DFT results

When the (110) surface of CsCl-type CaPd [Pm-3m] (12.3 Å film) is calculated with r²SCAN+D3(BJ)-ATM, the work function is 3.1 eV.

When a neutral Ru-on-P antisite in Ru3P2 [P-3m1] (30-atom cell, P-rich) is calculated with LDA (remark: doubtful: it includes the strain energy of another functional's geometry), the defect formation energy is 4.7 eV.

We ran GAM on a neutral Pt vacancy (site 1 of 5) in RuPt14Pd [P4/mmm] (32-atom cell, from the pure elements) (remark: doubtful: it includes the strain energy of another functional's geometry) and found that its defect formation energy is 0.8 eV.

When Ga$_{2}$PdPtTi$_{2}$ [P$\bar{6}$m2, no. 187] is calculated with SCAN, the energy of formation is -0.9 eV per atom.